Calculations on the reaction O-H* + SiH2Cl2 → O-SiH2Cl* + HCl (first ligand exchange) on OH/H-terminated Si(100)-(2×1) (one of each per dimer, all OH on the same side of the dimer row) (computational cell spanning 1.18 nm^2) with RPBE//r²SCAN+rVV10 (remark: not checked against measurements) yield an initial-state adsorption energy ΔE_ads (negative if energetically favourable) of 0.19 eV, a ΔE from infinitely separated reactants to infinitely separated products of 0.00 eV, a pre-desorption reaction energy E_rxn (vs. separated reactants) of 0.32 eV and a gaseous product desorption energy of -0.32 eV.

With r²SCAN+rVV10, we obtain for the reaction BCl3 → BCl2* + Cl* (dissociative adsorption) on bare siloxane-terminated α-quartz SiO2(0001) (computational cell spanning 1.44 nm^2) (remark: not checked against measurements) an initial-state adsorption energy ΔE_ads (negative if energetically favourable) of -0.34 eV.

With RPBE//r²SCAN+rVV10, we obtain for the reaction B2H6(g) → BH3* + BH3(g) (dissociative adsorption) at the two atoms of one dimer (bare Ge and bare Ge) on Si(001)-(2×1) with first-layer atoms of Ge and all other surface sites capped by H (2.36 nm² simulation cell) (remark: not checked against measurements) a binding energy before reaction (negative if bound) of 0.19 eV and a reaction energy after desorption of the gaseous product, relative to the separated reactants of 0.94 eV.

With r²SCAN+rVV10, we obtain for the etch step (*Ge)2GeCl2 + HCl(g) → (*Ge)GeCl3 + *GeH (HCl breaking the Ge-Ge back bond; once the site has reacted with 1 HCl) on Cl-terminated Ge(111) with one Cl per top-layer Ge atom (in-plane supercell area: 1.25 nm2) (remark: not checked against measurements; includes the strain of a crowded layer) an initial-state adsorption energy E_ads (negative values indicate binding) of -0.17 eV and a reaction energy ΔE = E(product) − E(separated reactants), most favorable site found of 0.30 eV.